DFT-PBEsol run on trigonal SrMgZnSb2O8 [P3] (remark: doubtful: the cell and its end members may not have kept one structure) finished: mixing energy relative to SrMg2Sb2O8 and SrZn2Sb2O8 in the P-3 structure = 0.479 meV/atom